{"formula": "a-InGaZnO (In:Ga:Zn = 1:1:2)", "case": "Zn atom (bonded to 4 O; 2.92 Å from the defect) at two interstitial H from a split H2 (charge 0; as one H on metal and a hydroxyl; the metals nearest to either H are Zn at 1.6 Å, Zn at 2.5 Å, In at 2.6 Å, In at 2.6 Å and In at 2.8 Å)", "xc": "r2SCAN meta-GGA", "remark": "such values missed their lab check; a learned potential made the glass", "quadrupole coupling C_Q of ⁶⁷Zn [MHz]": -24.8, "field-gradient asymmetry η": 0.67}
{"formula": "dissociation of adsorbed SiFI3 into adsorbed SiFI2 and adsorbed I on the Si-terminated (021) surface of ZrSi2 (c < a < b setting)", "xc": "harmonic transition-state theory on optB88-vdW//rev-vdW-DF2", "remark": "the same calculation in rev-vdW-DF2 missed its lab check on barriers; the saddle is mainly another motion than the bond's breaking", "log10 of the forward rate constant in s⁻¹ (200 °C)": 12.1, "log10 of the forward rate constant in s⁻¹ (300 °C)": 12.2, "log10 of the forward rate constant in s⁻¹ (400 °C)": 12.2, "log10 of the backward rate constant in s⁻¹ (300 °C, per site at unit coverages)": -1.9, "log10 of the reaction probability per collision from the gas (300 °C)": 0.0}
{"formula": "second intermediate in the aqueous cleavage of the Ti-O bond of Ti(OH)3-OSi(OH)3 (a cluster model of a silicate of Ti) by H2O2 (keeping its O-O bond)", "case": "3 further explicit waters, etchant at 1 mol/L, a path on which the metal first binds the new group; at this point: with the bond whole and a new group other than water on the metal", "xc": "B3LYP-D4/C-PCM", "Ti-O distance (bond to the leaving group) [Å]": 1.869}
{"formula": "Mo(CH3NCH2)(N(CH3)2) adsorbed on Si-terminated Mo3Si(110) precovered with 14.8 Si per nm²", "case": "periodic surface cell of 1.35 square nanometres", "xc": "rev-vdW-DF2", "remark": "the surface itself rearranges; the layer has a lower arrangement that the search missed", "net Bader charge on the adsorbate [e]": -0.95, "work function change on adsorption [eV]": -0.75, "highest harmonic wavenumber of the adsorbate [cm-1]": 3038}
{"formula": "clean (001)-oriented C54 TiSi2 surface", "case": "Cl atom (in Cl3W; bonded to W, and to Ti of the surface; one of 2 alike) of reacted WCl6 (split into Cl3W (on Si and Ti) and 3 × Cl (on Ti)), coverage = 0.64/nm2", "xc": "PBEsol ΔSCF on r²SCAN+rVV10 geometries", "remark": "not checked against measurements; the thin slab distorts; the surface is metastable, as it has a lower form; other products may be lower", "core-level Cl 2p3/2 binding-energy shift (relative to Cl bonded to W in gaseous WCl6, after adding the adsorbate-free surface's work function) [eV]": -2.71}
{"formula": "HfZrO4", "sg": "Pc", "case": "Al on Hf's site next to W on Hf's site, polar orthorhombic phase, Hf and Zr in alternate (001) planes, charge -2, spin 3/2, about C1 symmetry, nucleus: Al with 6 O at 1.87 to 2.12 Å, part of the defect, 3.71 Å from the atom with the most spin", "xc": "HSE06 hybrid DFT", "remark": "the isotropic part lacks core polarization", "principal ²⁷Al hyperfine value (smallest in size) [MHz]": 1.09, "principal ²⁷Al hyperfine value (middle in size) [MHz]": 1.25, "principal ²⁷Al hyperfine value (largest in size) [MHz]": 2.53}
{"formula": "elementary step CCHCHCHC* → CHCHC* + CHC* on Rh(211) at an O precoverage of 5.6 nm⁻²", "case": "periodic surface cell of 1.07 square nanometres", "xc": "harmonic transition-state theory on optB88-vdW//rev-vdW-DF2", "remark": "the same calculation in rev-vdW-DF2 missed its lab check on clean surfaces' barriers; the layer rearranges into a higher form than its reference, and a lower one may exist; the search may have missed a lower arrangement of the layer", "log10 of the forward rate constant in s⁻¹ (200 °C)": -3.4, "log10 of the forward rate constant in s⁻¹ (300 °C)": -0.4, "log10 of the forward rate constant in s⁻¹ (400 °C)": 1.7, "log10 of the backward rate constant in s⁻¹ (300 °C, per site at unit coverages)": 5.5}
{"formula": "zinc-blende GaSb", "sg": "F-43m", "case": "Ir on Ga's site", "xc": "HSE06 hybrid DFT", "distance from the Ir atom to its nearest neighbour, Sb (charge +1) [Å]": 2.54, "displacement of the Ir atom from the lattice site (charge +1) [Å]": 0.01, "distance from the Ir atom to its nearest neighbour, Sb (charge 0) [Å]": 2.52, "displacement of the Ir atom from the lattice site (charge 0) [Å]": 0.22, "distance from the Ir atom to its nearest neighbour, Sb (charge -1) [Å]": 2.52, "displacement of the Ir atom from the lattice site (charge -1) [Å]": 0.19}
{"formula": "surface reaction SiH2I2_ads → SiHI2_ads + H_ads on tetragonal MoSi2(110) terminated by both Mo and Si atoms", "xc": "optB88-vdW//rev-vdW-DF2", "remark": "not checked against measurements", "reaction energy (each species adsorbed separately) [eV]": -0.05}
{"formula": "a 3-atom Fe cluster on bare rutile TiO2(110)", "case": "lowest form found, unreacted with the surface", "xc": "r²SCAN+rVV10", "remark": "this method missed its lab check; depends on the slab's thickness", "binding energy per atom against isolated adatoms (positive if bound) [eV]": 0.39, "energy to detach one atom as an isolated adatom [eV]": 0.58, "energy per atom relative to the bulk metal [eV]": 1.67, "binding energy per atom against free atoms (positive if bound) [eV]": 3.22}
{"formula": "interstitial hydrogen in amorphous indium–gallium–tin–zinc oxide, In:Ga:Sn:Zn = 2:1:1:2", "case": "Fermi level at the conduction band edge, relative to ½H2", "xc": "HISS", "remark": "a learned potential made the glass; the activation energy is too high, to judge by measurements on In-Ga-Zn oxides", "standard deviation over samples of the lowest formation energy plus long-range migration barrier (charge +1) [eV]": 0.14}
{"formula": "a shorted capacitor of wurtzite Ga0.67Sc0.33N (0001) between Ta(110) electrodes", "case": "8 cation planes thick, ordered alloy with zigzag chains of the rarer cation, bcc Ta strained to fit the film, single domain", "xc": "r²SCAN+rVV10", "remark": "not checked against measurements; the electrode is strained by up to 6.4%; an interface reacted", "out-of-plane zero-field polarization of the structure in the film's middle (counted from the layered hexagonal structure) [μC/cm²]": 115.9, "out-of-plane strain in the film's middle (relative to the bulk at the same in-plane lattice) [%]": 0.1}
{"formula": "amorphous In-Zn-O with In:Zn = 2:1", "case": "O atom (bonded to 1 In and 3 Zn; 3.43 Å from the defect) at an O vacancy holding one H (charge +1; as H on metal; the missing O was bonded to 3 In and 1 Zn; nearest metals In at 2.1 Å, Zn at 2.4 Å, In at 2.6 Å, In at 2.7 Å and In at 3.0 Å)", "xc": "HSE06 on r²SCAN geometries", "remark": "such values missed their lab check; a learned potential made the glass; includes a lasting rearrangement of the glass", "quadrupole coupling C_Q of ¹⁷O [MHz]": 2.03}
{"formula": "AcOH adsorbed on the bare TiC(100) surface", "case": "associative (non-dissociative) adsorption at 0.82 nm⁻²", "xc": "vdW-DF2", "remark": "the same calculation in r2SCAN+rVV10 missed its lab check", "adsorption energy (negative if bound) [eV]": -0.83}
{"formula": "amorphous Ga-Zn oxide (Ga:Zn = 1:2)", "case": "O atom (bonded to 1 Ga and 3 Zn; 3.94 Å from the defect) at interstitial H (charge +1; as a hydroxyl; nearest metals Zn at 2.2 Å, Ga at 2.5 Å, Zn at 2.5 Å, Zn at 2.9 Å and Ga at 3.0 Å)", "xc": "LAK on r²SCAN geometries", "remark": "such values missed their lab check; a learned potential made the glass; the sign means little, as η is near 1", "quadrupole coupling C_Q of ¹⁷O [MHz]": -2.42}
{"formula": "GaN", "sg": "#216", "case": "tensile loading in the [110] direction, uniaxial stress state", "xc": "r2SCAN meta-GGA", "true tensile stress (at 15% tensile strain) [GPa]": 29.4, "true tensile stress (at 17.5% tensile strain) [GPa]": 31.6, "true tensile stress (at 20% tensile strain) [GPa]": 33.2, "true tensile stress (at 22.5% tensile strain) [GPa]": 34.2, "true tensile stress (at 25% tensile strain) [GPa]": 34.9, "true tensile stress (at 27.5% tensile strain) [GPa]": 35.0}
{"formula": "reaction Ta(NH3)Cp(CO)3* → Ta(NH3)Cp(CO)2* + CO* on N-terminated ε-TaN(10-11)", "xc": "rev-vdW-DF2", "remark": "this method missed its lab check; the barrier may be too low, as DFT didn't follow the whole path", "activation barrier from the adsorbed reactant [eV]": 0.42}
{"formula": "third transition state in the aqueous cleavage of the Si-N bond of SiCl(OH)2-NHSiH3 (a cluster model of nitride with leftover Cl) by F⁻", "case": "3 further explicit waters, etchant at 1 mol/L, associative path; at this point: Si-N breaks", "xc": "B3LYP-D4/C-PCM", "Si-N distance (bond to the leaving group) [Å]": 2.450, "magnitude of the imaginary frequency [cm-1]": 151}
{"formula": "amorphous In-Zn-O with In:Zn = 1:1", "case": "O atom (bonded to 3 In and 1 Zn; 3.60 Å from the defect) at an O vacancy (charge +2; the missing O was bonded to 4 In; nearest metals In at 2.2 Å, In at 2.3 Å, In at 2.4 Å, In at 2.8 Å and Zn at 3.2 Å)", "xc": "HSE06 on r²SCAN geometries", "remark": "such values missed their lab check; a learned potential made the glass", "quadrupole coupling C_Q of ¹⁷O [MHz]": 2.50}
{"formula": "monoclinic ZrO2", "case": "Cl–Y complex (Cl_{O}–Y_{Zr}), charge -1, spin 1/2, on the O site with 3 Zr at a mean 2.09 Å, about C1 symmetry, nucleus: Zr with 7 O at 2.06 to 2.29 Å, 3.11 Å from the atom with the most spin", "xc": "r²SCAN on HSE06 geometries", "remark": "hardly checked against measurements for such a metal; the orbital term is left out, and may be large; the isotropic part lacks core polarization; in a test radical the isotropic part was over 25% off the all-electron value", "axial ⁹¹Zr hyperfine coupling b (A∥ = a + 2b) [MHz]": -6.69}
{"formula": "4H-SiC", "case": "Au interstitial, 4H, q = +1, n_def = 1×10²⁰ cm⁻³, without phonon-carrier scattering, isotropic average", "xc": "r²SCAN + T-matrix and Boltzmann transport", "remark": "this method missed its lab check on dopants that give free carriers; the defect's scattering is probably a little low; rough, as a distortion around the defect is nearly unstable; its structure depends on the supercell's size", "lattice thermal conductivity at 300 K (free paths limited by boundaries to 20 nm) [W/(m K)]": 23.2, "lattice thermal conductivity at 300 K (free paths limited by boundaries to 100 nm) [W/(m K)]": 46.3, "lattice thermal conductivity at 300 K (free paths limited by boundaries to 1000 nm) [W/(m K)]": 69.6}
{"formula": "bare NiO(100)", "case": "etch step *OH + *OH → *O + H2O(g) (H2O forming from OH and a neighbouring OH; once the site has reacted with 2 HBr), 1.38 nm² cell", "xc": "HSE06-D3(BJ)//r²SCAN+rVV10", "remark": "not checked against measurements; no Hubbard U; the initial surface may have a lower form", "activation barrier [eV]": 1.84, "reverse barrier (from the adsorbed products) [eV]": 0.45}
{"formula": "a-HfO2 on a-Al2O3", "case": "Hf atom (bonded to 1 H at 1.90 Å and 5 O at 2.04 to 2.16 Å; bonded to the added H; 1.5 Å into the amorphous HfO2 from the interface) at an O vacancy with added H (charge +1; 0.5 Å into the amorphous HfO2 from the interface) in a stack", "xc": "r²SCAN ΔSCF on HSE06 geometries", "remark": "atoms' shifts narrowly missed their lab check; one small model of the interface; includes a wider rearrangement of the stack; atoms move off their sites; the frozen core made Hf's shifts 21% too large in test molecules", "core-level Hf 4f binding-energy shift (relative to the mean line inside the amorphous HfO2 without the defect) [eV]": 0.05}
{"formula": "monoclinic (P21/c) Hf0.5Zr0.5O2 with Ba on 3.12% of the cation sites and W on 3.12% of the cation sites", "case": "stress-free, one quasi-random Hf15Zr15BaWO64 cell", "xc": "r²SCAN+rVV10", "remark": "not checked against measurements", "energy relative to the polar Pca21 phase [meV per formula unit]": -26.9}